Task: estimate the PBEsol on HSE06 geometries result for a Si dangling bond (backed by three Si) (charge 0; spin moment 1 μB; 0.7 Å into the Si from the interface; nearest its centre are Si at 0.0 Å, Si at 2.3 Å and Si at 2.3 Å) in a stack of HfO2 on Si(001) (remark: atoms' shifts narrowly missed their lab check; one small model of the interface).
Answer: initial-state Si 2p binding-energy shift caused by the defect (one atom 0.0 Å from the defect's centre) -0.02 eV, initial-state Si 2p binding-energy shift caused by the defect (one atom 2.3 Å from the defect's centre, the lower in value of 2 sorts there) 0.01 eV, initial-state Si 2p binding-energy shift caused by the defect (one atom 2.3 Å from the defect's centre, the higher in value of 2 sorts there) 0.12 eV, initial-state Si 2p binding-energy shift caused by the defect (one atom 2.4 Å from the defect's centre) 0.00 eV, initial-state O 1s binding-energy shift caused by the defect (one atom 3.2 Å from the defect's centre) -0.04 eV and initial-state Si 2p binding-energy shift caused by the defect (one atom 3.4 Å from the defect's centre) 0.10 eV

Q: What does PBEsol on HSE06 geometries give for a C vacancy (charge -2; 3.7 Å into the 4H-SiC from the interface; nearest its centre are Si at 1.3 Å, Si at 1.8 Å and Si at 1.9 Å) in a stack of SiO2/4H-SiC(1-100) stack (remark: atoms' shifts narrowly missed their lab check; one small model of the interface)?
A: The initial-state Si 2p binding-energy shift caused by the defect (one atom 1.3 Å from the defect's centre) is -0.81 eV, the initial-state Si 2p binding-energy shift caused by the defect (one atom 1.8 Å from the defect's centre) is -1.24 eV, the initial-state Si 2p binding-energy shift caused by the defect (one atom 1.9 Å from the defect's centre, the lower in value of 2 sorts there) is -1.48 eV, the initial-state Si 2p binding-energy shift caused by the defect (one atom 1.9 Å from the defect's centre, the higher in value of 2 sorts there) is -1.29 eV, the initial-state C 1s binding-energy shift caused by the defect (mean over 2 atoms 3.0 Å from the defect's centre, the lower in value of 2 sorts there) is -0.97 eV and the initial-state C 1s binding-energy shift caused by the defect (mean over 2 atoms 3.0 Å from the defect's centre, the higher in value of 2 sorts there) is -0.54 eV.

Q: What does PBEsol on HSE06 geometries give for a Si vacancy (charge -1; spin moment 1 μB; 9.3 Å into the Si from the interface; nearest its centre are Si at 0.9 Å, Si at 2.1 Å and Si at 2.2 Å) in a stack of Si3N4 layer on the (001) surface of silicon (remark: atoms' shifts narrowly missed their lab check; one small model of the interface)?
A: The initial-state Si 2p binding-energy shift caused by the defect (one atom 0.9 Å from the defect's centre) is 0.57 eV, the initial-state Si 2p binding-energy shift caused by the defect (one atom 2.1 Å from the defect's centre) is -0.20 eV, the initial-state Si 2p binding-energy shift caused by the defect (one atom 2.2 Å from the defect's centre) is -0.25 eV, the initial-state Si 2p binding-energy shift caused by the defect (one atom 2.3 Å from the defect's centre) is -0.28 eV, the initial-state Si 2p binding-energy shift caused by the defect (one atom 3.5 Å from the defect's centre, the lower in value of 2 sorts there) is -0.31 eV and the initial-state Si 2p binding-energy shift caused by the defect (one atom 3.5 Å from the defect's centre, the higher in value of 2 sorts there) is -0.16 eV.

Task: estimate the PBEsol on HSE06 geometries result for an O vacancy (charge +2; 4.3 Å into the amorphous SiO2 from the interface; nearest its centre are O at 2.3 Å, O at 2.6 Å and O at 2.6 Å) in a stack of SiO2 on GaN(1-100) (remark: atoms' shifts narrowly missed their lab check; one small model of the interface).
Answer: initial-state Si 2p binding-energy shift caused by the defect (one atom 3.4 Å from the defect's centre, the lower in value of 2 sorts there) 1.07 eV, initial-state Si 2p binding-energy shift caused by the defect (one atom 3.4 Å from the defect's centre, the higher in value of 2 sorts there) 1.66 eV, initial-state Si 2p binding-energy shift caused by the defect (one atom 3.5 Å from the defect's centre) 1.20 eV, initial-state O 1s binding-energy shift caused by the defect (one atom 3.6 Å from the defect's centre) 1.23 eV and initial-state Si 2p binding-energy shift caused by the defect (one atom 3.7 Å from the defect's centre) 0.84 eV

Q: What does PBEsol on HSE06 geometries give for an N vacancy (charge -1; 3.4 Å into the amorphous Si3N4 from the interface at the Ga face (0001) of GaN; nearest its centre are Si at 1.3 Å, Si at 1.7 Å and Si at 1.8 Å) in a stack of slab of GaN with Si3N4-covered polar faces (remark: atoms' shifts narrowly missed their lab check; one small model of the interface)?
A: The initial-state Si 2p binding-energy shift caused by the defect (one atom 3.5 Å from the defect's centre, the higher in value of 2 sorts there) is -0.39 eV.

Task: estimate the PBEsol on HSE06 geometries result for a Ge vacancy (charge -2; 7.8 Å into the Si0.5Ge0.5 from the interface; nearest its centre are Si at 1.2 Å, Ge at 2.1 Å and Si at 2.1 Å) in a stack of heteroepitaxial Si0.5Ge0.5 on Si(001) constrained to the substrate's in-plane lattice constant (remark: atoms' shifts narrowly missed their lab check; one small model of the interface).
Answer: initial-state Si 2p binding-energy shift caused by the defect (one atom 1.2 Å from the defect's centre) 0.37 eV, initial-state Ge 2p binding-energy shift caused by the defect (mean over 2 atoms 2.1 Å from the defect's centre) -0.68 eV, initial-state Si 2p binding-energy shift caused by the defect (one atom 2.1 Å from the defect's centre) -0.43 eV, initial-state Si 2p binding-energy shift caused by the defect (one atom 3.5 Å from the defect's centre) -0.38 eV, initial-state Ge 2p binding-energy shift caused by the defect (mean over 2 atoms 3.5 Å from the defect's centre) -0.63 eV and initial-state Si 2p binding-energy shift caused by the defect (one atom 3.6 Å from the defect's centre) -0.18 eV

Q: What does PBEsol on HSE06 geometries give for a Si dangling bond (backed by two O and one Si) with added F (charge 0; 1.7 Å into the amorphous SiO2 from the interface; nearest its centre are F at 0.8 Å, Si at 0.8 Å and O at 2.0 Å) in a stack of SiO2 on Si(110) (remark: atoms' shifts narrowly missed their lab check; one small model of the interface)?
A: The initial-state Si 2p binding-energy shift caused by the defect (mean over 2 atoms 3.5 Å from the defect's centre, the lower in value of 2 sorts there) is 0.03 eV, the initial-state Si 2p binding-energy shift caused by the defect (one atom 3.5 Å from the defect's centre, the higher in value of 2 sorts there) is 0.07 eV, the initial-state Si 2p binding-energy shift caused by the defect (one atom 3.6 Å from the defect's centre) is 0.03 eV, the initial-state O 1s binding-energy shift caused by the defect (one atom 3.7 Å from the defect's centre) is -0.10 eV, the initial-state Si 2p binding-energy shift caused by the defect (one atom 3.7 Å from the defect's centre) is -0.07 eV and the initial-state O 1s binding-energy shift caused by the defect (one atom 3.9 Å from the defect's centre) is -0.08 eV.

Q: What does PBEsol on HSE06 geometries give for a Si dangling bond (backed by two Si and one O) (charge -1; 0.1 Å into the Si from the Si/SiO2 interface at the channel's lower face; nearest its centre are Si at 0.0 Å, O at 1.7 Å and Si at 2.4 Å) in a stack of ZrO2/SiO2 (IL)/Si(001) (remark: atoms' shifts narrowly missed their lab check; one small model of the interface)?
A: The initial-state Si 2p binding-energy shift caused by the defect (one atom 0.0 Å from the defect's centre) is -1.03 eV, the initial-state O 1s binding-energy shift caused by the defect (one atom 1.7 Å from the defect's centre) is -0.67 eV, the initial-state Si 2p binding-energy shift caused by the defect (mean over 2 atoms 2.4 Å from the defect's centre) is -0.47 eV, the initial-state Si 2p binding-energy shift caused by the defect (one atom 3.3 Å from the defect's centre) is -0.37 eV, the initial-state Si 2p binding-energy shift caused by the defect (mean over 2 atoms 3.9 Å from the defect's centre) is -0.31 eV and the initial-state O 1s binding-energy shift caused by the defect (one atom 3.9 Å from the defect's centre) is 0.04 eV.

Task: estimate the PBEsol on HSE06 geometries result for a Si dangling bond (backed by one Ge, one O and one Si) with added CH3 (charge 0; 0.2 Å into the amorphous SiO2 from the Si0.75Ge0.25/SiO2 interface at the channel's upper face; nearest its centre are C at 0.2 Å, H at 1.1 Å and H at 1.2 Å) in a stack of HfO2/SiO2 gate stack on Si0.75Ge0.25(001) biaxially strained to Si (remark: atoms' shifts narrowly missed their lab check; one small model of the interface; the alloy is an ordered stand-in).
Answer: initial-state Si 2p binding-energy shift caused by the defect (one atom 1.7 Å from the defect's centre) -0.01 eV, initial-state O 1s binding-energy shift caused by the defect (mean over 3 atoms 3.0 Å from the defect's centre) 0.03 eV, initial-state Ge 2p binding-energy shift caused by the defect (one atom 3.0 Å from the defect's centre) -0.09 eV, initial-state O 1s binding-energy shift caused by the defect (one atom 3.1 Å from the defect's centre) -0.02 eV, initial-state Si 2p binding-energy shift caused by the defect (one atom 3.3 Å from the defect's centre) -0.06 eV and initial-state O 1s binding-energy shift caused by the defect (one atom 3.3 Å from the defect's centre) 0.04 eV